{"compound": "polar orthorhombic (Pca2_1) ZrO2, Y on 6.25% of cation sites, Ge on 3.12% of cation sites, compensating O vacancies on 1.56% of O sites", "system": "stress-free, one quasi-random Zr29Y2GeO63 cell, single domain, axis 1 the long one and 3 along the polarization as counted from fluorite", "method": "HSE06 hybrid DFT", "remark": "not checked against measurements; functionals disagree widely", "e33 [C/m2]": -0.74}
{"compound": "hexagonal MoNiP", "space_group": "P-62m, hexagonal", "method": "r2SCAN meta-GGA", "unit-cell parameter a [Å]": 5.810, "c lattice constant [Å]": 3.733, "lab value": "a = 5.861, c = 3.704 Å (ordered Fe2P (C22) type, X-ray diffraction)"}
{"compound": "gas-phase dissociative electron attachment e⁻ + MoCpMe → MoCp + CH3⁻", "method": "B2GP-PLYP-D3(BJ)//ωB97X-D3(BJ)", "remark": "not checked against measurements", "thermodynamic threshold energy at 0 K [eV]": 3.21}
{"compound": "La2Si2O7 with an amorphous structure", "system": "reaction La-O + H2O → La-OH + H-O of one molecule with one La-O bond, at one 2.51 Å bond picked as typical, with the attacked La bonded to 7 O, and the leaving O to 1 Si and 2 La at angles of 97° and 136° to the bond", "method": "r2SCAN on r2SCAN+rVV10 geometries", "remark": "not checked against measurements; a learned potential made the glass; other bonds change too; the search is unsure in glasses with a metal", "encounter complex energy relative to the infinitely separated molecule and glass [eV]": -0.06}
{"compound": "amorphous mixed oxide of indium, gallium and zinc in the atomic proportions 2:1:1", "system": "Zn atom (bonded to 4 O; 3.65 Å from the defect) at interstitial H (charge +1; as a hydroxyl; nearest metals Zn at 2.5 Å, In at 2.7 Å, In at 2.8 Å, In at 3.2 Å and In at 3.2 Å)", "method": "r2SCAN meta-GGA", "remark": "not checked against measurements; a learned potential made the glass; without the cell's charged background, about 0.2 eV higher per unit of positive charge; with the core hole its sign may differ", "initial-state contribution to the Zn 1s binding energy shift from the average over Zn atoms in the defect-free film [eV]": 0.08, "Zn 1s binding energy shift without final-state effects, relative to the same atom in the absence of the defect [eV]": 0.28}
{"compound": "3C-SiC", "space_group": "F-43m, cubic", "system": "Sc dopant on a C site (Sc_C)", "method": "DD-RSH-CAM", "remark": "this method missed its lab check", "lowest stable charge state [e]": 0.00}
{"compound": "pristine (-111) facet of m-ZrO2", "system": "surface Zr atom (bonded to 6 O, and to N of the adsorbate; 0.8 Å below the adsorbate-free surface's top heavy atom) beside intact adsorbed SiMe2(NMe2)2, coverage 0.75 per nm²", "method": "HSE06 ΔSCF on r2SCAN+rVV10 geometries", "remark": "its lab check passed, but had no case like this; less sure for a transition metal in a compound", "Zr 3d5/2 relative binding energy (substrate line set to zero) [eV]": -0.14}
{"compound": "conversion of singlet distorted octahedral [ReO2Cl2(OH)(H2O)] to singlet trigonal bipyramidal [ReO2Cl2(OH)] in aqueous solution", "system": "balanced by liquid water", "method": "ωB97M-V/SMD//B3LYP-D4 with no outer waters", "remark": "not checked against measurements", "ΔG°(25 °C) [kJ mol⁻¹]": 20.4}
{"compound": "orthorhombic Ni5Al3", "space_group": "Cmmm, orthorhombic", "system": "Al-site vacancy (V_Al), with the a axis shorter than b", "method": "DFT (PBEsol)", "remark": "the same calculation in r2SCAN missed its lab check on diffusion in compounds; a lower path may exist", "a-axis diffusion barrier [eV]": 2.42, "E_a for diffusion ∥ a, including the formation energy, stoichiometric material at 300 °C [eV]": 3.94}
{"compound": "Al(CH3CH(CH2)CH3)F2 adsorbed on Al-terminated γ-TiAl(110)", "method": "RPBE//rev-vdW-DF2", "remark": "the same calculation in rev-vdW-DF2 missed its lab check on binding energies", "harmonic Gibbs free energy of adsorption at 10 Pa and 200 °C [eV]": 0.23, "harmonic Gibbs free energy of adsorption at 10 Pa and 300 °C [eV]": 0.51, "harmonic Gibbs free energy of adsorption at 10 Pa and 400 °C [eV]": 0.79}
{"compound": "AlN(10-10) (clean surface)", "system": "F atom (bonded to Si; one of 2 alike) of intact adsorbed SiF4, coverage 1.08 per nm²", "method": "r2SCAN ΔSCF on r2SCAN+rVV10 geometries", "remark": "not checked against measurements; at best metastable, as a reacted form is lower", "F 1s CLS in the initial-state approximation, relative to F bonded to Si in isolated SiF4 molecules [eV]": 1.07}
{"compound": "Si-terminated tetragonal WSi2(112) with one W atom 5.1 Å below the surface replaced by B", "system": "B relaxes off the site", "method": "r2SCAN+rVV10 on rescaled rev-vdW-DF2 geometries", "remark": "the same calculation in rev-vdW-DF2 missed its lab check on pure metals", "substitutional incorporation energy (B source: gaseous BH3 minus 3/2 H2, W sink: crystalline W) [eV]": 3.90}